DFT results

crystal; case; theory; remark; Zn 1s XPS binding energy shift (initial-state approximation) referenced to the mean of all Zn sites in the defect-free film [eV]; initial-state zinc 1s core-electron binding energy minus that of the same atom without the defect [eV]
gallium zinc oxide (amorphous, 1 Ga per 1 Zn); "Zn atom (bonded to 4 O; 3.52 Å from the defect) at interstitial H (charge +1; as a hydroxyl; nearest metals Zn at 2.5 Å, Ga at 2.5 Å, Ga at 2.5 Å, Ga at 2.6 Å and Zn at 2.8 Å)"; r²SCAN; "not checked against measurements; a learned potential made the glass; includes a lasting rearrangement of the glass; without the cell's charged background, about 0.2 eV higher per unit of positive charge; with the core hole its sign may differ"; -0.46; -0.15
indium zinc oxide (amorphous, 1 In per 2 Zn); "Zn atom (bonded to 4 O; to 5 O without the defect; 3.29 Å from the defect) at an O vacancy holding two H (charge 0; as two H on metals; the missing O was bonded to 1 In and 3 Zn; nearest metals Zn at 1.9 Å, Zn at 2.0 Å, In at 2.1 Å, Zn at 2.7 Å and Zn at 2.9 Å)"; r²SCAN; "not checked against measurements; a learned potential made the glass; with the core hole its sign may differ"; 0.06; -0.02
amorphous indium gallium zinc oxide with an atomic ratio of In:Ga:Zn = 2:1:2; "Zn atom (neighbours O at 1.92, 1.97 and 2.14 Å; H at 1.61 Å; nearest metal Ga at 2.97 Å; 1.61 Å from the defect) at an O vacancy holding one H (charge -1; as H on metal; the missing O was bonded to 1 In, 1 Ga and 1 Zn; nearest metals Ga at 1.5 Å, Zn at 1.9 Å, In at 2.0 Å, Zn at 3.4 Å and Zn at 3.7 Å)"; r²SCAN; "not checked against measurements; a learned potential made the glass; it may ionize in a larger cell; metals trap two of the electrons, and in HSE06 such forms are almost never as stable as charge +1; without the cell's charged background, about 0.2 eV higher per unit of positive charge; with the core hole its sign may differ"; 0.66; 0.70
amorphous indium gallium zinc oxide with an atomic ratio of In:Ga:Zn = 5:1:3; "Zn atom (neighbours O at 1.92, 1.95 and 1.98 Å; H at 1.77 Å; nearest metal In at 2.98 Å; 1.76 Å from the defect) at an O vacancy holding one H (charge -1; as H on metal; the missing O was bonded to 4 In; nearest metals In at 1.7 Å, In at 1.8 Å, In at 2.2 Å, In at 2.4 Å and Zn at 3.2 Å)"; r²SCAN; "not checked against measurements; a learned potential made the glass; it may ionize in a larger cell; metals trap two of the electrons, and in HSE06 such forms are almost never as stable as charge +1; without the cell's charged background, about 0.2 eV higher per unit of positive charge; with the core hole its sign may differ"; 0.17; -0.08
gallium zinc oxide (amorphous, 2 Ga per 1 Zn); "Zn atom (bonded to 4 O; 3.85 Å from the defect) at an O vacancy holding one H (charge +1; as H on metal; the missing O was bonded to 3 Ga; nearest metals Ga at 1.8 Å, Ga at 1.9 Å, Ga at 2.8 Å, Ga at 3.5 Å and Ga at 3.7 Å)"; r²SCAN; "not checked against measurements; a learned potential made the glass; includes a lasting rearrangement of the glass; without the cell's charged background, about 0.2 eV higher per unit of positive charge; with the core hole its sign may differ"; 0.41; 0.14
amorphous indium gallium zinc oxide with an atomic ratio of In:Ga:Zn = 1:3:6; "Zn atom (bonded to 4 O; 3.74 Å from the defect) at an O vacancy holding one H (charge -1; as H on metal; the missing O was bonded to 1 Ga and 2 Zn; nearest metals Ga at 1.8 Å, Zn at 1.9 Å, Zn at 2.5 Å, Ga at 2.9 Å and Zn at 3.4 Å)"; r²SCAN; "not checked against measurements; a learned potential made the glass; it may ionize in a larger cell; metals trap two of the electrons, and in HSE06 such forms are almost never as stable as charge +1; without the cell's charged background, about 0.2 eV higher per unit of positive charge; with the core hole its sign may differ"; 0.32; 0.09
InGaZnO4 (amorphous, low density, 4.75 g/cm³); "Zn atom (bonded to 4 O; 3.07 Å from the defect) at an O vacancy holding one H (charge -1; as H on metal; the missing O was bonded to 3 In; nearest metals In at 1.7 Å, In at 1.7 Å, In at 2.2 Å, Zn at 3.1 Å and Zn at 3.3 Å)"; r²SCAN; "not checked against measurements; a learned potential made the glass; it may ionize in a larger cell; metals trap two of the electrons, and in HSE06 such forms are almost never as stable as charge +1; without the cell's charged background, about 0.2 eV higher per unit of positive charge; with the core hole its sign may differ"; -0.35; -0.25
amorphous indium gallium zinc oxide with an atomic ratio of In:Ga:Zn = 5:1:6; "Zn atom (bonded to 3 O and 1 H; to 3 O without the defect; 2.17 Å from the defect) at interstitial H (charge -1; as H on metal; nearest metals Zn at 1.7 Å, In at 1.9 Å, Zn at 2.2 Å, Zn at 3.3 Å and Zn at 3.3 Å)"; r²SCAN; "not checked against measurements; a learned potential made the glass; usually not the lowest form at this charge; without the cell's charged background, about 0.2 eV higher per unit of positive charge; with the core hole its sign may differ"; 0.34; -0.49
indium zinc oxide (amorphous, 1 In per 3 Zn); "Zn atom (bonded to 4 O; 2.46 Å from the defect) at interstitial H (charge +1; as a hydroxyl; nearest metals Zn at 2.3 Å, Zn at 2.5 Å, Zn at 2.5 Å, Zn at 2.5 Å and In at 2.6 Å)"; r²SCAN; "not checked against measurements; a learned potential made the glass; without the cell's charged background, about 0.2 eV higher per unit of positive charge; with the core hole its sign may differ"; 0.65; 0.12
amorphous Ga-Zn oxide (Ga:Zn = 1:5); "Zn atom (bonded to 4 O and 1 H; to 4 O without the defect; 2.24 Å from the defect) at interstitial H (charge -1; as H on metal; nearest metals Zn at 1.7 Å, Ga at 1.8 Å, Zn at 2.2 Å, Zn at 3.0 Å and Zn at 3.1 Å)"; r²SCAN; "not checked against measurements; a learned potential made the glass; usually not the lowest form at this charge; without the cell's charged background, about 0.2 eV higher per unit of positive charge; with the core hole its sign may differ"; -0.11; 0.06
amorphous indium gallium zinc oxide with an atomic ratio of In:Ga:Zn = 2:1:1; "Zn atom (bonded to 5 O; 3.93 Å from the defect) at an O vacancy (charge +2; the missing O was bonded to 3 In and 1 Zn; nearest metals In at 2.2 Å, In at 2.4 Å, In at 2.4 Å, Zn at 2.9 Å and Ga at 3.5 Å)"; r²SCAN; "not checked against measurements; a learned potential made the glass; includes a lasting rearrangement of the glass; without the cell's charged background, about 0.2 eV higher per unit of positive charge; with the core hole its sign may differ"; -0.65; -0.03
amorphous indium gallium zinc oxide with an atomic ratio of In:Ga:Zn = 1:2:1; "Zn atom (bonded to 4 O; 3.53 Å from the defect) at an O vacancy holding one H (charge +1; as H on metal; the missing O was bonded to 1 In, 1 Ga and 1 Zn; nearest metals Ga at 1.8 Å, Zn at 2.3 Å, In at 2.6 Å, Ga at 3.2 Å and Zn at 3.3 Å)"; r²SCAN; "not checked against measurements; a learned potential made the glass; without the cell's charged background, about 0.2 eV higher per unit of positive charge; with the core hole its sign may differ"; 0.03; -0.03